Relaxed structures from a DFT study of N on O's site near the interface of Al2O3 on GaN(0001)

They can include metastable forms and reference structures, such as a clean host or a free molecule. Learned potentials proposed many of the starting structures, and made any amorphous part.

A periodic cell (Al104Ga150H8N151O157, charge -1), relaxed in HSE06:
570
Lattice="11.037 11.47 0 -11.92 11.47 0 -0.3313 -0.3754 23.6772" pbc="T T T"
N -3.596 5.519 0.048
N 3.014 12.405 0.028
N 5.181 14.744 0.028
N 0.351 21.561 0.04
N 2.535 3.993 0.056
N -0.509 4.796 0.091
N -4.491 8.569 0.143
N 3.905 9.36 0.103
N 0.83 10.129 0.092
N -3.154 13.924 0.123
N 8.309 13.938 0.129
N 2.088 15.518 0.114
N -0.957 16.265 0.143
N -4.05 16.959 0.059
N 0.339 1.689 0.193
N 4.756 6.246 0.195
N 1.696 7.07 0.241
N 6.971 8.546 0.168
N -7.566 9.37 0.19
N -5.36 11.639 0.23
N 6.102 11.655 0.242
N -0.08 13.183 0.22
N 4.318 17.762 0.198
N -1.398 7.857 0.262
N -2.274 10.895 0.257
N 9.152 10.893 0.281
N 1.244 18.549 0.275
N -1.874 19.305 0.308
Ga -8.933 10.627 0.741
Ga 2.603 10.644 0.735
Ga -6.752 12.942 0.672
Ga 4.745 12.983 0.701
Ga -9.758 13.664 0.694
Ga 1.74 13.696 0.727
Ga -4.553 15.2 0.681
Ga 6.936 15.232 0.693
Ga -7.608 15.925 0.75
Ga -0.991 3.026 0.76
Ga 1.24 5.249 0.769
Ga -1.873 6.024 0.777
Ga -4.903 6.767 0.774
Ga 3.495 7.592 0.79
Ga 0.375 8.379 0.826
Ga -5.797 9.828 0.82
Ga 5.651 9.825 0.782
Ga -0.478 11.366 0.823
Ga -3.593 12.19 0.835
Ga -1.426 14.488 0.785
Ga 3.884 15.959 0.772
Ga 0.784 16.734 0.829
Ga -2.342 17.477 0.815
Ga -5.36 18.216 0.78
Ga 3.041 19.057 0.835
Ga -0.103 19.836 0.844
Ga -0.96 22.812 0.793
Ga -2.764 9.095 0.863
Ga 8.681 9.09 0.891
Ga 7.862 12.207 0.854
N 2.115 2.203 2.669
N -0.97 2.982 2.717
N 4.308 4.484 2.715
N 1.236 5.267 2.724
N -1.853 6.029 2.737
N -4.939 6.798 2.735
N 6.534 6.786 2.742
N 3.445 7.571 2.742
N 5.648 9.859 2.742
N -8.939 10.624 2.708
N 2.562 10.632 2.712
N 10.952 11.379 2.74
N -6.731 12.909 2.664
N 4.758 12.927 2.691
N 1.68 13.688 2.699
N -1.412 14.451 2.736
N -4.52 15.197 2.682
N 6.968 15.213 2.694
N 3.872 15.974 2.736
N 0.365 8.34 2.764
N -2.743 9.099 2.792
N 8.723 9.097 2.816
N -5.825 9.858 2.759
N -0.515 11.388 2.76
N -3.621 12.16 2.767
N 7.851 12.169 2.784
N 0.785 16.745 2.769
N -2.308 17.49 2.766
N 2.996 19.042 2.77
N -0.091 19.807 2.779
Ga 4.761 6.274 3.347
Ga -8.487 12.408 3.338
Ga 3.002 12.415 3.349
Ga -6.278 14.684 3.331
Ga 5.209 14.698 3.344
Ga 0.354 1.702 3.352
Ga 2.548 3.978 3.352
Ga -0.528 4.759 3.373
Ga -3.623 5.512 3.357
Ga 1.683 7.047 3.377
Ga -1.408 7.812 3.379
Ga -4.51 8.577 3.397
Ga 6.95 8.575 3.399
Ga -7.606 9.365 3.372
Ga 3.879 9.36 3.369
Ga 0.815 10.12 3.394
Ga -2.289 10.887 3.397
Ga 9.178 10.889 3.402
Ga -5.404 11.657 3.359
Ga 6.07 11.653 3.366
Ga -0.079 13.18 3.373
Ga -3.189 13.954 3.369
Ga 8.292 13.961 3.373
Ga 2.113 15.46 3.377
Ga -0.979 16.228 3.4
Ga -4.08 16.969 3.367
Ga 4.329 17.755 3.364
Ga 1.23 18.526 3.406
Ga -1.866 19.279 3.398
Ga 0.352 21.589 3.403
N 0.343 1.692 5.314
N 2.537 3.981 5.314
N -0.537 4.75 5.331
N -3.628 5.52 5.312
N 4.756 6.287 5.308
N 1.665 7.039 5.331
N -1.416 7.808 5.332
N -4.511 8.59 5.341
N 6.959 8.588 5.348
N -7.614 9.359 5.324
N 3.868 9.354 5.325
N 0.787 10.106 5.342
N -2.295 10.881 5.344
N 6.075 11.648 5.321
N -5.402 11.652 5.311
N -8.499 12.405 5.299
N 2.983 12.407 5.313
N -0.095 13.166 5.329
N -3.183 13.939 5.327
N 8.297 13.939 5.333
N -6.279 14.692 5.294
N 5.201 14.697 5.307
N 2.096 15.458 5.336
N -4.077 16.985 5.321
N 4.317 17.764 5.319
N 0.337 21.577 5.347
N 9.178 10.881 5.353
N -0.983 16.222 5.353
N 1.218 18.516 5.353
N -1.865 19.279 5.35
Ga 4.311 4.498 5.921
Ga -4.947 6.798 5.947
Ga 3.431 7.564 5.947
Ga -6.737 12.916 5.943
Ga 3.874 15.973 5.932
Ga -0.095 -0.084 5.992
Ga 2.1 2.199 5.967
Ga -0.971 2.965 5.974
Ga 1.222 5.259 5.978
Ga -1.866 6.023 5.96
Ga 6.523 6.796 5.953
Ga -8.05 7.57 5.953
Ga 0.346 8.319 5.975
Ga -2.734 9.091 5.968
Ga 8.735 9.092 5.979
Ga -5.845 9.871 5.952
Ga 5.631 9.87 5.967
Ga -8.94 10.629 5.971
Ga 2.546 10.626 5.973
Ga -0.529 11.383 5.986
Ga -3.633 12.151 5.958
Ga 7.84 12.15 5.969
Ga 4.746 12.916 5.953
Ga 1.663 13.671 5.979
Ga -1.417 14.434 5.981
Ga -4.519 15.206 5.955
Ga 6.964 15.211 5.953
Ga 0.777 16.733 5.994
Ga -2.317 17.495 5.974
Ga -0.105 19.793 5.993
N -0.089 -0.1 7.948
N 2.087 2.193 7.929
N -0.969 2.95 7.938
N -4.078 3.738 7.905
N 4.306 4.507 7.867
N 1.208 5.253 7.95
N -1.88 6.013 7.911
N -4.947 6.813 7.891
N 6.529 6.814 7.902
N -8.064 7.572 7.901
N 3.42 7.568 7.898
N 0.339 8.304 7.929
N -2.726 9.086 7.916
N 8.747 9.088 7.933
N -5.857 9.88 7.898
N 5.62 9.882 7.918
N -8.959 10.624 7.919
N 2.525 10.62 7.924
N -0.526 11.368 7.941
N -3.636 12.139 7.909
N 7.834 12.136 7.927
N -6.754 12.917 7.891
N 4.726 12.915 7.904
N 1.647 13.666 7.941
N -1.414 14.423 7.94
N -4.518 15.208 7.907
N 3.864 15.979 7.876
N -2.326 17.49 7.925
N -0.109 19.781 7.946
N 0.762 16.729 7.964
Ga -2.752 2.451 8.536
Ga 2.562 3.973 8.533
Ga -6.72 6.3 8.485
Ga 4.758 6.294 8.493
Ga -4.514 8.615 8.51
Ga 6.96 8.617 8.533
Ga -7.625 9.363 8.534
Ga 3.854 9.356 8.546
Ga -5.416 11.669 8.548
Ga -3.193 13.921 8.54
Ga -6.297 14.699 8.505
Ga 5.18 14.698 8.509
Ga 2.118 15.449 8.538
Ga 0.337 1.663 8.621
Ga -0.58 4.745 8.578
Ga -3.646 5.527 8.555
Ga 1.67 7.048 8.564
Ga -1.423 7.783 8.57
Ga -10.702 10.081 8.614
Ga 0.779 10.074 8.603
Ga -2.296 10.875 8.566
Ga 9.18 10.876 8.583
Ga 6.053 11.668 8.582
Ga -8.506 12.395 8.575
Ga 2.973 12.391 8.581
Ga -0.109 13.134 8.615
Ga -1.029 16.217 8.584
Ga -4.091 16.997 8.565
Ga 1.223 18.524 8.577
Ga -1.871 19.258 8.59
N -6.715 6.32 10.406
N 4.766 6.308 10.419
N -4.514 8.665 10.441
N -6.304 14.714 10.435
N 5.165 14.713 10.44
N -2.754 2.455 10.47
N 2.59 3.964 10.49
N -3.686 5.529 10.517
N 1.689 7.015 10.541
N -1.431 7.744 10.519
N 6.96 8.672 10.468
N -7.642 9.376 10.47
N 3.836 9.363 10.486
N -2.282 10.877 10.511
N 9.198 10.882 10.531
N -5.443 11.716 10.492
N 6.014 11.719 10.544
N -8.532 12.384 10.528
N 2.937 12.378 10.538
N -3.192 13.923 10.476
N 2.142 15.445 10.496
N -4.126 17.002 10.53
N -1.873 19.224 10.543
N 0.328 1.624 10.615
N -0.611 4.741 10.558
N -10.695 10.013 10.578
N 0.78 10.001 10.566
N -0.125 13.097 10.603
N -1.063 16.214 10.56
N 1.24 18.495 10.561
Ga -4.107 3.714 11.042
Ga 1.22 5.207 11.005
Ga 0.765 16.681 11.007
Ga -1.017 2.921 11.134
Ga 4.361 4.545 11.076
Ga -4.988 6.871 11.07
Ga 6.49 6.871 11.085
Ga -8.004 7.59 11.076
Ga 3.473 7.574 11.09
Ga -2.727 9.099 11.07
Ga 8.75 9.107 11.103
Ga -5.868 9.927 11.064
Ga 5.596 9.92 11.115
Ga -1.46 14.396 11.147
Ga -4.543 15.182 11.053
Ga 3.917 16.029 11.064
Ga 2.108 2.2 11.178
Ga 0.32 8.208 11.232
Ga -8.958 10.604 11.208
Ga 2.513 10.591 11.206
Ga -3.652 12.137 11.167
Ga 7.824 12.145 11.174
Ga -6.786 12.976 11.159
Ga 4.659 12.995 11.197
Ga 1.654 13.673 11.158
Ga -1.962 6.018 11.268
Ga -12.007 11.261 11.303
Ga -0.532 11.26 11.272
Ga -2.406 17.494 11.283
Ga -0.123 19.701 11.253
H -3.611 12.091 12.707
H 7.892 12.122 12.713
O 1.168 5.004 12.837
O -4.932 7.405 12.831
O 6.539 7.392 12.849
O 0.642 16.48 12.839
O -7.612 7.537 12.877
O 3.85 7.483 12.894
O -2.441 8.937 12.897
O -6.191 10.043 12.871
O 5.236 9.989 12.926
O -4.614 14.814 12.871
O 6.84 14.799 12.858
O -7.174 16.209 12.932
O 4.339 16.283 12.9
O -2.885 20.429 12.932
O 1.835 2.418 13.012
O -7.135 13.351 12.95
O 4.21 13.487 12.97
O 1.378 13.889 12.984
O -1.091 2.978 13.067
O -2.489 6.119 13.117
O 0.181 7.762 13.109
O -0.302 10.701 13.066
O -8.965 10.816 13.087
O 2.497 10.783 13.087
O -1.522 14.47 13.088
O -2.915 17.617 13.144
O -0.249 19.298 13.146
O -0.723 22.156 13.103
Al -3.373 7.657 13.664
Al 5.145 14.808 13.749
Al -3.828 19.148 13.679
Al 0.517 3.565 13.765
Al -6.214 8.437 13.801
Al 5.232 8.385 13.849
Al -6.325 14.734 13.753
Al 0.104 15.013 13.774
Al -2.774 2.878 13.868
Al 4.026 6.052 13.923
Al 0.864 6.344 13.947
Al -3.199 14.382 13.898
Al 3.591 17.567 13.894
Al 0.387 17.841 13.93
Al -0.965 9.17 14.019
Al 4.06 10.876 14.038
Al -7.36 10.972 13.957
Al -1.392 20.652 14.087
Al 1.078 11.044 14.285
Al -10.381 11.064 14.321
Al 2.505 13.805 14.38
Al -9.072 13.809 14.488
O 1.988 17.674 14.728
O -0.297 5.158 14.758
O 2.454 6.195 14.801
O -4.537 8.639 14.84
O -3.236 12.811 14.763
O 8.201 12.791 14.752
Al -2.157 5.727 14.892
O 6.92 8.636 14.863
O -0.725 16.739 14.86
Al -2.583 17.231 14.919
O 4.15 9.383 15.045
O -7.237 9.472 14.971
O 5.108 11.93 14.999
O -6.351 11.952 15.031
O -7.795 14.981 15.009
O 3.674 15.088 14.969
O -2.556 4.023 15.14
O -6.43 6.894 15.064
O 5.068 6.85 15.07
O -1.898 7.611 15.085
O 0.627 9.447 15.08
O -2.316 19.114 15.109
O 0.431 0.724 15.225
O -2.053 10.258 15.18
O 9.405 10.258 15.228
O -8.819 12.159 15.186
O 2.677 12.158 15.15
O -5.246 14.445 15.218
O 6.191 14.445 15.213
O -2.967 15.527 15.171
O 0.215 21.011 15.231
O 1.369 3.086 15.309
O 0.029 12.153 15.25
O 0.979 14.535 15.286
Al -1.742 11.975 15.386
Al 9.703 11.979 15.38
Al -4.864 12.65 15.599
Al 6.577 12.639 15.6
O -3.978 5.959 15.656
O -4.405 17.445 15.699
Al -3.516 9.64 15.917
Al 7.916 9.661 15.943
Al -5.006 7.342 16.115
Al 6.457 7.349 16.151
Al -4.046 4.229 16.261
Al -4.473 15.713 16.282
Al -7.382 12.314 16.517
Al 4.069 12.326 16.504
Al 2.026 18.016 16.461
Al 0.636 1.993 16.64
Al -0.141 5.078 16.553
Al 2.476 6.537 16.577
O 0.671 6.648 16.563
Al 0.782 8.548 16.57
O -4.192 11.1 16.559
O 7.219 11.102 16.576
Al 0.253 13.493 16.633
Al -7.393 9.201 16.659
Al -7.609 15.39 16.733
Al 3.871 15.458 16.691
Al -0.567 16.668 16.656
O -1.169 1.563 16.787
O -8.842 8.245 16.828
Al 3.937 9.171 16.764
O -1.545 13.026 16.795
O 0.312 18.175 16.803
O -1.733 5.775 16.888
Al 0.478 20.392 16.879
O -2.178 17.345 16.986
Al -2.367 19.117 17.026
Al -1.964 7.551 17.07
O -3.566 8.288 17.076
O 7.92 8.304 17.093
O -5.732 12.92 17.219
O 5.703 12.938 17.199
N 2.452 8.244 17.272
O -0.788 8.887 17.334
O -8.102 13.797 17.328
O 3.37 13.866 17.263
O 5.454 16.013 17.339
O 3.168 5.146 17.41
O -6.154 8.084 17.35
O 5.287 8.059 17.379
O -6.021 15.955 17.36
O 2.761 16.718 17.384
O 0.178 3.648 17.488
O -7.453 10.773 17.489
O 3.972 10.811 17.481
O -0.315 15.145 17.47
O -1.221 20.383 17.464
O -3.005 3.804 17.748
O -3.407 15.323 17.761
Al -2.043 2.393 18.035
Al -2.374 13.953 18.008
Al -4.746 11.83 18.077
Al 6.589 11.791 18.101
O -10.469 12.831 18.121
O 1.08 12.995 18.194
O -9.965 9.802 18.448
Al -2.423 5.297 18.703
O -3.383 12.651 18.733
Al -2.852 16.85 18.715
O 7.991 12.587 18.754
O -1.858 7.072 18.924
Al -1.085 9.435 19
Al -8.54 13.768 19.044
Al 2.885 13.893 18.962
Al 5.097 7.64 19.095
Al -6.398 7.715 19.064
O 1.999 10.161 19.067
O -2.249 18.707 19.05
Al -10.417 11.408 19.174
Al -6.011 16.08 19.187
Al 5.441 16.137 19.162
Al -1.699 20.758 19.158
Al 0.325 3.424 19.347
O -2.704 10.137 19.325
O -5.511 10.782 19.266
O 5.795 10.772 19.283
O -0.541 11.107 19.262
Al -0.085 14.977 19.34
O -1.108 22.473 19.335
O -0.965 2.188 19.442
O 2.182 3.603 19.426
Al 2.93 5.277 19.392
O -6.827 6.049 19.395
O 4.664 5.954 19.395
O 1.629 6.497 19.417
Al 1.983 8.401 19.38
O -7.728 8.835 19.444
O 8.635 10.114 19.438
Al 3.798 10.626 19.388
Al -7.343 10.656 19.381
Al 1.159 11.634 19.375
O 1.728 15.231 19.384
O -1.193 16.46 19.431
Al 2.494 16.857 19.392
O 1.212 18.148 19.432
O -0.796 4.889 19.471
O -1.348 13.732 19.461
O -8.523 12.039 19.599
O -3.96 5.17 19.71
O 0.141 8.418 19.727
O 3.827 8.694 19.677
Al 9.376 11.945 19.692
Al -1.998 12.02 19.665
O -7.042 14.692 19.695
O 4.372 14.811 19.68
O -4.377 16.655 19.716
Al 1.492 19.942 19.655
Al -0.209 6.634 19.752
Al -4.273 9.672 19.838
O 2.975 12.309 19.75
Al -0.652 18.157 19.848
O -4.961 8.11 19.934
Al 7.026 9.709 19.902
O 6.529 8.07 19.962
O -0.343 19.981 20.117
O -10.336 11.171 21.125
O 0.533 3.574 21.298
O 3.076 5.108 21.313
O -7.472 10.628 21.339
O 3.862 10.649 21.346
O 1.07 11.403 21.31
O 0.116 15.125 21.312
O 2.596 16.7 21.328
O 1.912 8.613 21.439
O -2.533 12.114 21.396
O 8.856 12.11 21.425
O -5.152 13.533 21.376
O 6.289 13.612 21.372
O -0.673 6.325 21.51
O -9.432 8.657 21.475
O -8.483 13.726 21.543
O -2.516 3.864 21.589
O -4.108 9.732 21.607
Al -6.643 14.391 21.583
Al 4.804 14.469 21.586
O -2.937 15.325 21.597
O -6.095 16.213 21.562
O 5.362 16.289 21.579
O -1.14 17.787 21.578
Al -3.87 5.139 21.652
O -3.413 6.929 21.715
O -1.296 9.28 21.688
O 7.193 9.759 21.673
Al -8.755 11.908 21.67
Al 2.745 12.034 21.728
O 3.016 13.878 21.682
Al -4.309 16.59 21.667
Al 2.244 3.614 21.824
O 4.853 7.585 21.791
O -6.617 7.668 21.75
Al 3.598 8.948 21.832
Al 0.577 9.719 21.846
O -3.897 18.372 21.752
O -1.914 20.728 21.761
Al 0.026 21.058 21.767
Al -0.857 4.522 21.86
Al 6.624 8.049 21.902
Al -4.803 8.078 21.88
Al -3.538 13.6 21.916
Al 7.9 13.622 21.922
Al 1.808 15.188 21.895
Al -1.296 15.99 21.936
Al 4.497 5.862 22.013
Al -7.804 9.009 22.009
Al 4.046 17.405 22.02
Al -1.788 7.545 22.108
Al -2.6 10.477 22.111
Al 8.733 10.471 22.134
Al -2.3 18.993 22.161
H -0.016 1.297 22.852
H 1.357 6.753 22.9
H -5.662 11.241 22.887
H 5.793 11.259 22.899
H -0.406 12.77 22.878
H 0.913 18.193 22.934
N -8.823 11.976 23.651
N -6.647 14.322 23.663
